[r2SCAN with a full core hole] amorphous In-Ga-Zn oxide (In:Ga:Zn = 3:2:1), mean spectrum of 8 random O atoms, defect-free, quenched sample 8, 1 eV broadening, energy scale calibrated to ZnO's measured peak (remark: such values missed their lab check; a learned potential made the glass): oxygen K-edge XAS onset (0.25 Mb cross-section threshold) = 532.11 eV, center of gravity of the O K-edge absorption from 528 to 548 eV = 538.63 eV, location of the 1st of 2 maxima in the O K-edge absorption cross-section = 534.4 eV, O K-edge photoabsorption peak location (no. 2 of 2) = 537.6 eV